| formula | symmetry | method | vibrational Helmholtz energy A_vib at 50 K [meV atom⁻¹] | vibrational Helmholtz energy A_vib at 100 K [meV atom⁻¹] | vibrational Helmholtz energy A_vib at 200 K [meV atom⁻¹] | vibrational Helmholtz energy A_vib at 298 K [meV atom⁻¹] | vibrational Helmholtz energy A_vib at 600 K [meV atom⁻¹] | vibrational Helmholtz energy A_vib at 1000 K [meV atom⁻¹] |
|---|---|---|---|---|---|---|---|---|
| Y2(SO4)3 | R-3c | r²SCAN | 92 | 89 | 78 | 60 | -26 | -191 |